r²SCAN predicts that rhombohedral Al2CS [R-3m] has a net spin moment of 0.0 μB per atom.
r²SCAN gives cubic Sc-Cu-In compound ScCu4In [F-43m] a net spin moment of 0.0 μB per atom.
r²SCAN gives tetragonal Ti-Zn-Ga compound Ti5Zn2Ga [I4/mmm] (remark: the magnetic order is undecided) a net spin moment of 0.3 μB per atom.
r2SCAN+U predicts that triclinic zirconium molybdenum oxide (Zr2MoO6) [P-1] (remark: the magnetic order is undecided) has a net spin moment of 0.2 μB per atom.